Computed values

We ran r2SCAN with a full core hole on an O atom (neighbours Zn at 1.94 Å (which has 4 O), Zn at 1.98 Å (4 O), Zn at 2.01 Å (4 O), In at 2.28 Å (6 O)) in In-Ga-Zn oxide (amorphous, 5:1:3 metal atomic ratio) (defect-free, quenched sample 2, rearranged to a lower form, 1 eV broadening, energy scale calibrated to ZnO's measured peak) (remark: such values missed their lab check; a learned potential made the glass) and found that its onset of the O K-edge absorption (where the cross-section reaches 0.25 Mb) is 531.84 eV, its centroid of the O K-edge absorption (over 528 to 548 eV) is 538.49 eV, its peak energy of the O K-edge absorption (1st of 3 peaks) is 534.6 eV, its peak energy of the O K-edge absorption (2nd of 3 peaks) is 536.9 eV and its peak energy of the O K-edge absorption (3rd of 3 peaks) is 542.9 eV. We ran hybrid DFT (HSE06) on interstitial H near the interface of Al2O3 on As-terminated In0.5Ga0.5As(001) (1.3 Å into the In0.5Ga0.5As from interface 2, the lower As-terminated (001) face of In0.5Ga0.5As against Al2O3, bonded to 1 As at charge +1, bonded to 1 As at charge -1, Fermi level at the VBM of In0.5Ga0.5As, against H2 molecules) (remark: one site in one model; not checked against measurements) and found that its formation energy (charge +1) is -0.66 eV. We ran HSE06 on r2SCAN geometries on an O atom (neighbours Ga at 1.84 Å (which has 4 O), In at 2.12 Å (4 O), In at 2.24 Å (6 O); 3.26 Å from the defect) at an O vacancy (charge +1; the missing O was bonded to 2 In and 1 Ga; nearest metals In at 1.7 Å, Ga at 1.8 Å, In at 2.5 Å, Ga at 2.9 Å and Zn at 3.0 Å) in In-Ga-Zn oxide (amorphous, 2:3:1 metal atomic ratio) (remark: not checked against measurements; a learned potential made the glass; this form is never the stable one in HSE06) and found that its isotropic ¹⁷O hyperfine coupling is -45.2 MHz, its principal ¹⁷O hyperfine value (smallest in size) is -30.7 MHz, its principal ¹⁷O hyperfine value (middle in size) is -30.8 MHz and its principal ¹⁷O hyperfine value (largest in size) is -74.2 MHz. We ran ωB97M-V//ωB97X-D3(BJ) on the dissociation of GeFI3⁻ into GeI3 and F⁻ in the gas phase (remark: not checked against measurements) and found that its dissociation energy at 0 K is 3.98 eV. When the aqueous equilibrium [Cu(H2O)4]⁺ + C3H6NO2⁻ ⇌ [Cu(C3H6NO2)(H2O)] + 3 H2O (ligand, in any protonation state: L-alaninate) is calculated with ωB97M-V/SMD//B3LYP-D4 with no outer waters (remark: this method missed its lab check; the method's mean absolute error on like measurements is 8.1 log units), the log10 of the binding constant at 25 °C is 12.0 and the standard Gibbs energy of reaction at 25 °C is -68.3 kJ/mol. When an ordered monolayer of the thiol C11H24S (R-SH → RS* + ½ H2, R = undecyl) on adsorbate-free Mo(110) surface (3.58 molecules per nm², 1 per cell) is calculated with rev-vdW-DF2 (remark: this kind of calculation missed its lab check; such changes were mostly too negative), the change in work function on coating is -1.52 eV. When the band of the skeletal bend at Si bonded to C and three O (the lower in wavenumber of 2 such; 2 modes per cell) at the reacting site after the step O-H* + SiPh(OMe)3 → O-SiPh(OMe)2* + MeOH on a-SiO2 terminated by OH at an areal density of 4.1 nm⁻² (1.5 nm² cell) is calculated with DFT (PBEsol) (remark: not checked against measurements; one small patch, and a learned potential made the glass; the product may have lower forms; less sure, as it couples to atoms that were held; rough, from few k-points), the infrared intensity (per cell, summed over both in-plane directions) is 120 km/mol. When polar orthorhombic (Pca21) Hf0.5Zr0.5O2 with Si on 6.25% of the cation sites ((001) film at -3% biaxial strain, one quasi-random Hf15Zr15Si2O64 cell, lowest unconstrained path found for polarization reversal in 32 formula units) is calculated with DFT (r2SCAN) (remark: not checked against measurements), the switching barrier is 20.1 meV per formula unit.